Calculated properties

Within HSE03, CCdMnSc2 (P4/mmm, No. 123) (remark: not the ground state; doubtful) is found to have a theoretical bandgap of 0.00 eV.

ZrTiS4 (P2/m) (+3% biaxial strain in the (100) plane, other dimensions held) was studied in r2SCAN+D3(BJ), where its strain energy equals 19.17 meV per atom and its average in-plane normal stress (+ tensile, − compressive) equals 4.800 GPa.

Mo6NbTi (P4/mmm, No. 123) (shear strain of +3% between the [110] and [001] directions) was studied in DFT (LDA), where its N(E) within ~0.2 eV of EF equals 0.614 states/eV per atom.

Al2O7Ti2 (C2/c, No. 15) (under uniaxial strain of +1.5% in the [001] direction) was studied in HSE12, where its theoretical bandgap equals 5.89 eV.

Within DFT-HSE06, CdPbSn4Te6 (P2/m, No. 10) (external pressure of 6 GPa) is found to have a theoretical bandgap of 0.00 eV.

ordered Ge0.5Sn0.25Si0.25O2 (Pmmm, No. 47) was studied in MACE-MPA-0+D3(BJ) (machine-learned potential), where its E_f equals -2.07 eV/atom.

Y2Pt10Cd3Ga (Amm2) was studied in SCAN+rVV10 (remark: doubtful: it includes the strain energy of another functional's geometry), where its E_f equals -0.71 eV/atom.

Within DFT-PBEsol, CPb2Si5 (P3m1, No. 156) is found to have a N(E) within ~0.2 eV of EF of 0.331 states/eV per atom.

Within r2SCAN+rVV10, Mo2Se8TaTi (P-6m2, No. 187) is found to have a theoretical bandgap of 0.00 eV.

Within MACE-MPA-0 (machine-learned potential), IO4Sb2Yb (P4/mmm, No. 123) is found to have a bulk elastic modulus of 59 GPa.

Fe2GeLa (P63/mmc, No. 194) was studied in DFT-PBEsol, where its unit-cell parameter a equals 4.126 Å, its lattice constant c equals 9.979 Å, its volumetric mass density equals 7.298 g/cm³ and its average nearest-neighbor distance equals 2.473 Å.

ordered Bi2S1.5Te1.5 (Cm, No. 8) ((0001)-plane biaxial strain: -3%) was studied in DFT (LDA), where its hole effective mass (harmonic mean over directions) equals 0.335 m0.